Simulation summary

Q: What does RPBE give for the N_O defect (site 4 of 4) in PbGe2SiO8 [C2] (doped with 12.5% nitrogen)?
A: The net spin moment of the cell is 1 μB and the largest spin moment on one atom is 0.633 μB.

Q: What does LDA give for the Cd_Ga defect (site 3 of 4) in ordered GaSe0.25S0.75 [P3m1] (site fraction 1/16) (remark: doubtful: the moment doesn't fit the electron count, so bands are partly filled on this k-mesh)?
A: The net spin moment of the cell is 0.556 μB and the largest spin moment on one atom is 0.035 μB.